Crystal; Symmetry; Theory; Mean electron effective mass [m_e]
SrMoWS6; C2/c; TASK; 0.60